formula; symmetry; method; remark; ΔHf [eV/atom]
Hg5Zn2Se3Te4; R3m; DFT (LDA); doubtful: it includes the strain energy of another functional's geometry; -0.2
AgHfLaN; Cmcm; SevenNet-l3i5 (machine-learned potential); -; -0.9
Pt8Al; I4/mmm; vdW-DF-C09; -; -0.3
IrMoNb₂; Fm-3m; SOGGA11; -; -0.3